Calculated properties

Task: estimate the revPBE result for a Si_Ga center in Cu2GaAlO4 [P-3m1, #164] (sublattice concentration 1/4) (remark: doubtful: it includes the strain energy of another functional's geometry).
Answer: substitution energy -0.5 eV

Task: estimate the SevenNet-l3i5 (machine-learned potential) result for a neutral Mo vacancy in HfMoN2 [P-6m2] (36-atom cell, from the pure elements).
Answer: defect formation energy 0.8 eV